* the reaction Ru(PhEt)(chd)* → Ru(cyclo[C(CHCH3)CHCHCHCHCH])(chd)* + H* on Ru(0001) precovered with 0.6 PhEt per nm², 1.59 nm² cell, PhEt: ethylbenzene, chd: 1,3-cyclohexadiene: r²SCAN+rVV10//rev-vdW-DF2 (remark: the same calculation in rev-vdW-DF2 missed its lab check on clean surfaces' barriers; any barrier to entering the layer is left out) apparent activation energy relative to the gas-phase reactant -1.75 eV